| formula | symmetry | system | method | remark | result |
|---|---|---|---|---|---|
| Sr3WO6 | P21/c | - | r2SCAN+U | - | bulk modulus 101 GPa |
| Cr₂O₁₀TiV₂ | P2₁/c | temperature: 300 | Boltzmann equation in r2SCAN+U | without scattering by spins | mean lattice thermal conductivity in r2SCAN+U at 300 K 12.4 W/(m K); lattice thermal conductivity in its worst direction at 300 K by the Boltzmann equation in r2SCAN+U 8.39 W/(m K); ratio of the best direction's lattice thermal conductivity to the worst's at 300 K by the Boltzmann equation in r2SCAN+U 1.77 |
| NbO₆TiV | C2/m | - | DFT (r2SCAN) | - | density 4.28 g/cm³; energy above competing phases 4 meV/atom; cohesive energy 6.62 eV/atom |
| Co₄O₈Si | F4̄3m | - | r2SCAN+U | - | formation energy -1.52 eV per atom |
| CMo₂PrSi₂ | P4/mmm | - | DFT (r2SCAN) | - | density 6.86 g/cm³; energy above competing phases -3 meV/atom; states at Fermi level 0.46 per eV per atom |
| AlFTe | Pbca | (001) surface plane | r2SCAN+rVV10 | - | ionization energy 7.05 eV |
| LaMn3 | Pm | - | DFT (r2SCAN) | - | shear modulus 24 GPa; Young's modulus 61 GPa |
| CrO₈RbTiV₂ | Cm | - | r2SCAN+U | the magnetic order is undecided | magnetic moment 0.38 μB per atom |
| Ba4FeZnN2 | P4/mmm | - | DFT (r2SCAN) | - | bulk modulus 35 GPa |
| MgAlCH | R3̄m | temperature: 300 | Boltzmann equation in r2SCAN | - | mean lattice thermal conductivity at 300 K by the Boltzmann equation in r2SCAN 8.81 W/(m K); lattice thermal conductivity in r2SCAN at 300 K in the worst direction 7.18 W/(m K); ratio of the lattice thermal conductivity in r2SCAN at 300 K in the best direction to that in the worst 1.3; mean width of the phonons, as a share of their frequency, in r2SCAN at 300 K 3.2 %; share of the lattice thermal conductivity that is tunnelling between modes at 300 K by the Boltzmann equation in r2SCAN 9.39 % |
| As3Se2 | R-3m | - | DFT (r2SCAN) | - | phonon-limited resistivity at 300 K along the best direction in r2SCAN, with any correction for spin-orbit coupling 57.06 μΩ cm |
| CdAs2Cl2 | R-3m | - | r2SCAN+D4 | - | bulk modulus 23 GPa |
| Ni₃Pt | P6₃/mmc | (0001) surface plane | DFT (r2SCAN) | - | surface energy 1.85 J/m² |
| Nb₂O₃Re | P4/mmm | - | DFT (r2SCAN) | - | formation energy -1.72 eV per atom |
| CsK2Fe8Te8 | Immm | - | DFT (r2SCAN) | - | density 5.07 g/cm³; energy above competing phases 38 meV/atom; cohesive energy 3.46 eV/atom; states at Fermi level 0.33 per eV per atom |
| AuGeTe₃Tl | P4/mcc | - | DFT (r2SCAN) | - | shear modulus 8 GPa; Young's modulus 20 GPa |
| half-Heusler FeSbTa | F4̄3m | - | DFT (r2SCAN) | - | shear modulus 99 GPa; Young's modulus 253 GPa |
| CsPrS2 | R-3m | - | DD-RSH-CAM | 4f levels left out | theoretical excess of the least direct gap over the band gap by DD-RSH-CAM 0.39 eV |
| O₄Sr₃Y | P2/c | - | r2SCAN+rVV10 | - | width of the clear window above the lowest plasmon 2.93 eV; width of the hyperbolic range of photon energy 0.00 eV; chroma C* 87; lightness L* 50; redness a* 58; yellowness b* 66 |
| AsPd₅Sc | P4/mmm | - | DFT (r2SCAN) | - | phonon-limited resistivity at 300 K along the best direction in r2SCAN 12.18 μΩ cm; ratio of the highest to the lowest resistivity by direction in r2SCAN 1.79; phonon-limited resistivity at 77 K by Ziman's formula in r2SCAN 2.90 μΩ cm; rise of the phonon-limited resistivity with temperature at 300 K in r2SCAN 0.358 % per K; Drude lifetime of the electrons at 300 K in r2SCAN 30.0 fs; plasma energy in r2SCAN 3.08 eV |
| Cs2Bi2V2MoO12 | Cc | (010) surface | DFT (r2SCAN) | - | surface energy 0.28 J/m² |
| Ga₅Sc₃ | Pnma | - | DFT (r2SCAN) | - | density 5.56 g/cm³; energy above competing phases -16 meV/atom; cohesive energy 3.94 eV/atom; states at Fermi level 0.46 per eV per atom |
| Hf₂O₆Ti | P2₁/c | - | DFT (r2SCAN) | - | formation energy -3.66 eV per atom |
| AsCsGaSb₃ | Pnma | temperature: 600, bands: hse06, carriers: electrons, doping: 19 | perturbation theory (r2SCAN) | - | electronic permittivity, as AMSET was given it 10.6 |
| Ba₂CsFO₄Si | I4/mcm | - | DFT (r2SCAN) | - | volume 17.6 Å³ per atom |
| LiNa₂P₇ | P1̄ | - | DFT (r2SCAN) | - | volume 23.4 Å³ per atom |
| AsBrTe | R3m | - | HSE06+D3 | - | formation energy -0.21 eV per atom |
| CuO₂Pd | Pmna | - | r2SCAN+U | - | volume 11.7 Å³ per atom |
| CaNb₂O₁₂SrTa₂ | P3̄ | - | r2SCANh | - | formation energy -3.19 eV per atom |
| AuZn2 | P-62m | - | DFT (r2SCAN) | - | formation energy -0.17 eV per atom |
| Bi₂SrTe₄ | R3̄m | - | HSE06+D3 | - | theoretical least direct gap 1.24 eV; density 7.10 g/cm³; energy above competing phases 56 meV/atom |
| Hf3TaBe4Ge4 | P-3m1 | - | DFT (r2SCAN) | - | theoretical band gap 0.00 eV |